At the r2SCAN level, N_O in amorphous In-Ga oxide (In:Ga = 3:1) (O site with Ga–O = 1.95 Å and In–O = 2.14, 2.26, 2.45 Å before defect formation, E<sub>F</sub> = E<sub>CBM</sub>, chemical potentials from ½N<sub>2</sub> and ½O<sub>2</sub>) (remark: a learned potential made the glass; not checked against measurements, and a related check on crystals missed; one site in one model) shows a formation energy of the defect in the +1 charge state of 5.46 eV and a formation energy of the defect in the -1 charge state of 4.49 eV.
At the transition-state theory on r2SCAN+rVV10 level, one H2O molecule in low-density amorphous SiO<sub>2</sub> (one amorphous cell, at the diffusion path's bottleneck, nearest atom 3.12 Å from its center in the gas-free matrix, minimum penetrant–matrix distance H–O 2.25 Å) (remark: not checked against measurements; the glass is a bond-switching model; may hold only below about 10^5 Pa; a lower path may be missing; uncertain by an order of magnitude or more; a real film may be far more permeable) shows a log10 P at 25 °C for that cell (dilute-gas permeability P in mol/(m·s·Pa)) of -10.2.
At the transition-state theory on rev-vdW-DF2//r2SCAN+rVV10 level, the reaction RuCpEt(CO)2 → Ru(C5H5)(CO)2* + Et* (RuCpEt(CO)2 = dicarbonyl(cyclopentadienyl)(ethyl)ruthenium) on hydroxylated monoclinic ZrO2(-111), with 4.5 bridging OH per nm² (1.33 nm² cell, gas at 10 Pa) (remark: this method missed its lab check on sticking probabilities; a higher saddle may lie on the way; a lower path may exist; the saddle covers only part of the step; with estimated vibrations) shows a log10(k/s⁻¹) from the adsorbed state at 250 °C of -5.0.
At the scalar-relativistic MP2 level, a two-atom system of uncharged Ni and Rh in free space (lowest-energy electronic solution found, head-on encounter, energy as E<sub>CM</sub>) (remark: not checked against measurements; far from CCSD(T), as second order isn't enough) shows a minimum approach distance at an energy of 3 eV of 1.558 Å and a minimum approach distance at an energy of 10 eV of 1.439 Å.
According to transition-state theory on r2SCAN on r2SCAN+rVV10 geometries, one NH3 molecule in amorphous SiO<sub>2</sub> (OH/Si = 1/6, modeled as Si<sub>36</sub>O<sub>75</sub>H<sub>6</sub>) (remark: not checked against measurements; the glass is a bond-switching model; may hold only below about 10^-1 Pa; uncertain by an order of magnitude or more; a real film may be far more permeable; in some cells what the saddle joins is unconfirmed, or the barrier is only a lower bound for its path, or a lower path may be missing, or one of the path's saddles is unconfirmed, so the barrier may be too low) has a decadic logarithm of the gas permeability coefficient in mol/(m s Pa), low-concentration limit, 25 °C, median of 5 model cells of -26.4.
According to harmonic transition-state theory on r2SCAN+rVV10//rev-vdW-DF2, the dissociation of adsorbed AlH<sub>2</sub>F into adsorbed AlHF and H on the Al/Rh-terminated RhAl(110) surface (remark: the same calculation in rev-vdW-DF2 missed its lab check on barriers) has a lg(k<sub>fwd</sub>/s⁻¹) at 200 °C of 12.8, a lg(k<sub>fwd</sub>/s⁻¹) at 300 °C of 12.9, a lg(k<sub>fwd</sub>/s⁻¹) at 400 °C of 12.9 and a log10 of the probability of reaction per surface impingement from the gas at 300 °C of 0.0.
According to rev-vdW-DF2, SiH3F adsorbed on Ni-terminated δ-Ni2Si(100) (axes b < a < c) has a ΔE<sub>ZPE</sub>,ads of -0.01 eV, a net QTAIM charge on the adsorbate of -0.01 e, a ΔΦ<sub>ads</sub> at an area of 1.05 nm² per adsorbate of 0.39 eV and a highest harmonic wavenumber of the adsorbate of 2147 cm⁻¹.
At the ωB97X-D3(BJ) level, gaseous CoH2Cl⁻ (quartet, anion of: chlorodihydridocobalt) shows a distance from the cobalt centre to a ligand hydrogen atom of 1.649 Å, an internuclear separation R(Co–Cl) of 2.282 Å, a θ_Cl-Co-H of 119 degrees and a H–Co–H valence angle of 120 degrees.
According to PBEsol ΔSCF on r2SCAN+rVV10 geometries, a surface Ti atom (bonded to 5 N, and to I of the adsorbate; 0.1 Å below the adsorbate-free surface's top heavy atom) beside intact adsorbed EtI on bare TiN(100) (coverage 0.86 per nm²) (remark: its lab check passed, but had no case like this; its calibration, in a metal, may not carry over) has a Ti 2p3/2 core-electron binding energy (CEBE) from E<sub>F</sub> on a scale anchored to one measured line of 454.82 eV.
According to B3LYP-D4/C-PCM, Ge–O bond cleavage in Ge(OH)<sub>3</sub>-OGeH<sub>3</sub> (a cluster model of GeO<sub>2</sub>) by H<sub>3</sub>PO<sub>4</sub> in aqueous solution (with 3 extra explicit water molecules and 1 M etchant, via an associative route) (remark: this method missed its lab check) has a Gibbs free energy increase at 25 °C between the two points that define the ωB97M-V barrier of 27.8 kJ mol⁻¹.
According to transition-state theory on ωB97M-V//r2SCAN+rVV10, the reaction O-H* + Ru(dmpd)2 → O-Ru(dmpd)* + Hdmpd (Ru(dmpd)2 = bis(2,4-dimethylpentadienyl)ruthenium) on amorphous HfO<sub>2</sub> surface with an OH density of 6.7 nm⁻² (A = 1.19 nm², P = 10 Pa) (remark: r2SCAN+rVV10 missed its lab check on sticking probabilities; an approximate top, which may be no true saddle; one patch of a glass that a learned potential made; the saddle may be that of another motion) has an Arrhenius parameter E<sub>a</sub> for the rate constant from the adsorbed state at 250 °C of 1.64 eV, a log10(k/s⁻¹) from the adsorbed state at 250 °C of -3.3, a lg(k<sub>rev</sub>/s⁻¹), T = 250 °C of 10.0 and a log10 of the reaction probability per surface collision at 250 °C of -6.5.
At the r2SCAN+rVV10 level, the reaction C6H18NSi2* + H2O → SiMe3(NHSiMe3) + OH* at a full inhibitor layer of hexamethyldisilazane (bound by SiMe3(NHSiMe3) → Si2C6H18N* + ½ H2; 2.0 per nm²) on bare (110) face of tungsten (surface cell area 1.48 nm²) (remark: some of the layer's molecules broke further as it was packed) shows a Bader charge of the reacting C atom at the transition state of -1.26 e, a Bader charge of the reacting N atom at the transition state of -2.01 e, a Bader charge of the reacting O atom at the transition state of -1.23 e and a Bader charge of the reacting H atom at the transition state of 0.54 e.
According to optB88-vdW//rev-vdW-DF2, N<sub>2</sub> adsorbed on NH-precovered Mo(110) with 12.5 NH per nm² (supercell area of 1.12 nm²) (remark: the same calculation in rev-vdW-DF2 missed its lab check on clean surfaces) has a surface binding energy of the adsorbate, E<sub>b</sub> (negative if bound) of -0.59 eV and a change in adsorption energy relative to the clean surface (positive = weaker binding) of 0.91 eV.
According to rev-vdW-DF2, decomposition of N<sub>2</sub>* to 2 N* on Si-terminated NbSi<sub>2</sub>(10-12) has a d<sub>TS</sub>(N–N) of the breaking bond of 1.76 Å, an imaginary frequency of the transition state (magnitude, rigid slab) of 463 cm⁻¹, a q<sub>ads</sub>(TS), net Bader charge of -2.83 e and a zero-point energy contribution to the forward activation barrier of -0.05 eV.
According to scalar-relativistic r2SCAN, an isolated S⁰–S⁰ atom pair (different orbitals for different spins, lowest state found) has a total spin squared ⟨S²⟩ at an interatomic distance of 0.15 Å of 0.00, a total spin squared ⟨S²⟩ at an interatomic distance of 0.2 Å of 0.00, a total spin squared ⟨S²⟩ at an interatomic distance of 0.25 Å of 0.00, a total spin squared ⟨S²⟩ at an interatomic distance of 0.3 Å of 0.00, a total spin squared ⟨S²⟩ at an interatomic distance of 0.35 Å of 0.00 and a total spin squared ⟨S²⟩ at an interatomic distance of 0.4 Å of 1.00.
At the ωB97M-V/C-PCM//B3LYP-D4 with no outer waters level, the ligand exchange [TaO(OH)<sub>3</sub>(H<sub>2</sub>O)<sub>2</sub>] + C<sub>3</sub>H<sub>6</sub>O<sub>3</sub> → [Ta(C<sub>3</sub>H<sub>4</sub>O<sub>3</sub>)(OH)<sub>3</sub>(H<sub>2</sub>O)] + 2 H<sub>2</sub>O in water (ligand, in any protonation state: L-lactate) (remark: not checked against measurements, and ωB97M-V/SMD's mean absolute error on binding constants is 8.1 log units) shows a log K value for the reaction at 25 °C of 10.9.